Calculated properties

Al in Fm-3m, decohesion at a (111) layer of interstitial helium atoms, He areal density 3.63 nm⁻², i.e. 1 per 4 in-plane primitive cells, uncharged cell, interlayer spacing 2.30 Å at the cut by r2SCAN+rVV10 on r2SCAN geometries (remark: not checked against measurements; the guests by themselves already part the crystal) => change in the relaxed work of separation per He atom (its segregation energy from the crystal to the new surface, negative if it embrittles) -3.75 eV, relative change in the relaxed work of separation (from the pure crystal's) -99.1 %, relaxed work of separation (both faces together) 0.021 J/m²